First-principles data

Calculations on an O atom (bonded to 1 Ga and 3 Zn; to 1 Ga and 2 Zn without the defect; 3.20 Å from the defect) at an O vacancy holding two H (charge 0; as two H on metals; the missing O was bonded to 2 Ga and 2 Zn; nearest metals Ga at 1.8 Å, Zn at 2.1 Å, Ga at 2.7 Å, Zn at 2.7 Å and Zn at 3.6 Å) in low-density amorphous InGaZnO4 (5.24 g/cm³) with LAK on r2SCAN geometries (remark: such values missed their lab check; a learned potential made the glass; includes a lasting rearrangement of the glass) yield a quadrupole coupling C_Q of ¹⁷O of -2.53 MHz.